Calculated properties

We ran DFT-r2SCAN on triclinic AlInGa6P4As4 [P1, No. 1] (remark: doubtful: it includes the strain energy of another functional's geometry) and found that its energy of formation is -0.49 eV per atom.
When trigonal Sc2Ge2Se5 [P-3m1, No. 164] is calculated with DFT (LDA) (remark: doubtful: it includes the strain energy of another functional's geometry), the energy of formation is -0.98 eV per atom.
We ran PBE+D3(BJ) on TiVP2S6 [C2] (remark: doubtful) and found that its energy of formation is -0.73 eV per atom.
When tetragonal Sr2ScVO6 [I4/m, No. 87] is calculated with DFT-PBEsol, the energy of formation is -3.09 eV per atom.
When alpha-stannous oxide [P4/nmm, No. 129] is calculated with r2SCAN+rVV10, the energy of formation is -1.45 eV per atom. In experiments on it, the formation enthalpy is -286 kJ/mol (tetragonal).
We ran PBE+D3(BJ) on a 2D slab of orthorhombic WVS3Te [Pmn21, No. 31] (thickness 1 layer) and found that its energy of formation is -0.62 eV per atom.
We ran DFT-PBE on PtAuSn3Ge5 [P1] (remark: doubtful: it includes the strain energy of another functional's geometry) and found that its energy of formation is -0.04 eV per atom.
When a 2D slab of SnPt2S2Te4 is calculated with DFT-r2SCAN, the energy of formation is -0.36 eV per atom.
We ran MACE-MPA-0 (machine-learned potential) on HfSnO4 [C2/m] and found that its energy of formation is -2.72 eV per atom.
We ran DFT-PBE on orthorhombic Hf2Zr2TiN5 [Immm, No. 71] (remark: doubtful: it includes the strain energy of another functional's geometry) and found that its energy of formation is -1.72 eV per atom.
When HfZrVN3 [P3m1] is calculated with DFT-PBE (remark: doubtful), the energy of formation is -1.41 eV per atom.
We ran DFT (LDA) on orthorhombic ordered Zr0.5Ti0.5Si2 [Amm2, No. 38] and found that its energy of formation is -0.71 eV per atom.